With LAK on r²SCAN geometries, we obtain for an In atom (bonded to 6 O at 2.16 to 2.36 Å) in glassy In₂O₃ (undefected host, quenched structure no. 4) (remark: such values missed their lab check, which had only other elements; a learned potential made the glass) a nuclear quadrupole interaction constant C_Q(¹¹⁵In) of 187 MHz.
With HSE06 on r²SCAN geometries, we obtain for an In atom (bonded to 5 O at 2.07 to 2.21 Å) in InGaZnO₄ (amorphous, low density, 5.24 g/cm³) (undefected host, quenched structure no. 1) (remark: such values missed their lab check, which had only other elements; a learned potential made the glass) a nuclear quadrupole interaction constant C_Q(¹¹⁵In) of 296 MHz.
Calculations on an In atom (bonded to 6 O; 3.74 Å from the defect) at an O vacancy holding two H (charge 0; as two H on metals; the missing O was bonded to 2 In and 2 Zn; nearest metals Zn at 1.9 Å, In at 2.2 Å, Zn at 2.5 Å, In at 2.5 Å and Zn at 3.0 Å) in amorphous mixed oxide of indium, gallium and zinc in the atomic proportions 3:1:1 with LAK on r²SCAN geometries (remark: such values missed their lab check, which had only other elements; a learned potential made the glass) yield a nuclear quadrupole interaction constant C_Q(¹¹⁵In) of 181 MHz.
With LAK on r²SCAN geometries, we obtain for an In atom (bonded to 6 O at 2.10 to 2.25 Å) in amorphous mixed oxide of indium, gallium and zinc in the atomic proportions 5:1:6 (undefected host, quenched structure no. 2) (remark: such values missed their lab check, which had only other elements; a learned potential made the glass) a nuclear quadrupole interaction constant C_Q(¹¹⁵In) of 152 MHz.
Calculations on an In atom (with a share of the trapped electrons; neighbours O at 2.11, 2.17 and 2.19 Å; nearest metal In at 2.91 Å; 3.69 Å from the defect) at interstitial H (charge -1; as a hydroxyl; nearest metals Zn at 2.5 Å, Ga at 2.5 Å, In at 2.8 Å, Zn at 2.8 Å and In at 3.0 Å) in amorphous mixed oxide of indium, gallium and zinc in the atomic proportions 2:2:1 with HSE06 on r²SCAN geometries (remark: such values missed their lab check, which had only other elements; a learned potential made the glass; metals trap two of the electrons, and in HSE06 such forms are almost never as stable as charge +1) yield a nuclear quadrupole interaction constant C_Q(¹¹⁵In) of 282 MHz and an electric field gradient asymmetry parameter of 0.33.
With HSE06 on r²SCAN geometries, we obtain for an In atom (with a share of the trapped electrons; neighbours O at 2.08, 2.13, 2.23 and 2.52 Å; nearest metal Ga at 2.69 Å; 1.69 Å from the defect) at an O vacancy (charge 0; the missing O was bonded to 1 In, 1 Ga and 1 Zn; nearest metals Ga at 1.5 Å, In at 1.7 Å, Zn at 2.3 Å, In at 3.2 Å and Zn at 3.4 Å) in amorphous mixed oxide of indium, gallium and zinc in the atomic proportions 4:2:3 (remark: such values missed their lab check, which had only other elements; a learned potential made the glass) a nuclear quadrupole interaction constant C_Q(¹¹⁵In) of -375 MHz and an electric field gradient asymmetry parameter of 0.39.
With LAK on r²SCAN geometries, we obtain for an In atom (bonded to 5 O; to 6 O without the defect; 2.54 Å from the defect) at an O vacancy (charge 0; the missing O was bonded to 3 In; nearest metals In at 1.8 Å, In at 1.9 Å, In at 2.5 Å, In at 3.2 Å and Zn at 3.5 Å) in amorphous mixed oxide of indium, gallium and zinc in the atomic proportions 2:1:2 (remark: such values missed their lab check, which had only other elements; a learned potential made the glass) a nuclear quadrupole interaction constant C_Q(¹¹⁵In) of -312 MHz.
Calculations on an In atom (with a share of the trapped electrons; neighbours O at 2.11, 2.22, 2.23 and 2.41 Å; nearest metal In at 2.84 Å; 5.45 Å from the defect) at interstitial H (charge -1; as a hydroxyl; nearest metals Ga at 2.4 Å, In at 2.6 Å, Zn at 2.7 Å, In at 2.7 Å and In at 2.9 Å) in amorphous mixed oxide of indium, gallium and zinc in the atomic proportions 3:1:2 with HSE06 on r²SCAN geometries (remark: such values missed their lab check, which had only other elements; a learned potential made the glass; metals trap two of the electrons, and in HSE06 such forms are almost never as stable as charge +1; includes a lasting rearrangement of the glass) yield a nuclear quadrupole interaction constant C_Q(¹¹⁵In) of -349 MHz and an electric field gradient asymmetry parameter of 0.31.